{"formula": "tetragonal intermetallic Sr2Mg4Sn3Bi", "sg": "P-4m2, no. 115", "xc": "DFT (r2SCAN)", "unscreened Drude ħω_p [eV]": 4.19, "lowest bare plasma energy over all polarisations [eV]": 0.28, "lowest plasmon energy [eV]": 11.47, "solar energy absorption of an opaque layer [%]": 48, "fraction of daylight transmitted by a 10-nm-thick film [%]": 18, "hyperbolic bandwidth [eV]": 0.85}
{"formula": "cubic intermetallic Hf2CrIr", "sg": "Fm-3m, no. 225", "xc": "DFT (r2SCAN)", "unscreened Drude ħω_p [eV]": 4.07, "lowest plasmon energy [eV]": 13.84, "solar energy absorption of an opaque layer [%]": 45, "fraction of daylight transmitted by a 10-nm-thick film [%]": 20, "absorptive part ε_2 of the interband dielectric function averaged from 800 to 2500 nm": 28}
{"formula": "Sr3Cu2Zn4", "sg": "P-6m2", "xc": "DFT (r2SCAN)", "unscreened Drude ħω_p [eV]": 5.01, "lowest bare plasma energy over all polarisations [eV]": 3.43, "lowest plasmon energy [eV]": 10.12, "plasmonic quality factor −ε_1/ε_2 at 633 nm": 1.6, "solar energy absorption of an opaque layer [%]": 28, "fraction of daylight transmitted by a 10-nm-thick film [%]": 46}
{"formula": "hexagonal intermetallic Ca5Ag3", "sg": "P63/mcm, no. 193", "xc": "DFT (r2SCAN)", "unscreened Drude ħω_p [eV]": 3.25, "lowest bare plasma energy over all polarisations [eV]": 3.17, "lowest plasmon energy [eV]": 4.44, "optical transparency window width ΔE above the plasmon [eV]": 0.00, "plasmonic quality factor −ε_1/ε_2 at 633 nm": 2.1, "solar energy absorption of an opaque layer [%]": 24}